Simulation summary

Task: estimate the r2SCAN+rVV10 result for BiInTe2 (space group R-3m) (remark: without scattering by electrons).
Answer: lattice thermal conductivity along the a axis at 300 K from the Boltzmann transport equation with r2SCAN 1.57 W/m-K, lattice thermal conductivity along the b axis at 300 K (BTE, r2SCAN) 1.57 W/m-K, c-axis phonon thermal conductivity κph at T = 300 K (Boltzmann transport equation, r²SCAN meta-GGA) 1.36 W/m-K, κL (avg., isotopically pure, 300 K, r2SCAN-BTE) 1.51 W/m-K and r2SCAN Boltzmann-transport lattice thermal conductivity κl along the best-conducting direction at 300 K 1.57 W/m-K

Task: estimate the r2SCAN result for Mg3In2Se6 (space group R3).
Answer: bulk modulus 33 GPa